Computed values

Calculations on the reaction C8H17S* + H* → OctSH at a full inhibitor layer of 1-octanethiol (bound by OctSH + OH* → C8H17S* + H2O; 4.2 per nm²) on amorphous HfO2 with 6.7 OH per nm² (1.19 nm² cell) with transition-state theory on r2SCAN+rVV10 (remark: this method missed its lab check on layers' densities and losses; one patch of a glass that a learned potential made) yield a log10 of the rate constant of desorption of the gaseous product in s⁻¹ (250 °C) of 6.7.